First-principles data

Crystal & Space group & System & Method & Remark & Result \\
\hline
YSc₄Ru₅ & #123 & - & MACE-MPA-0 (machine-learned potential) & - & lowest zone-centre optic mode frequency (negative when imaginary) 42.88 cm⁻¹ \\
copper(II) chloride (CuCl₂) & - & 2D sheet, in-plane uniaxial ε = +2.4%, ⊥ shortest lattice translation & DFT-PBEsol & doubtful: a missing or small moment may come from starting with too little spin, or none & average DOS within approximately ±0.2 eV of the Fermi level 1.044 states/eV per atom \\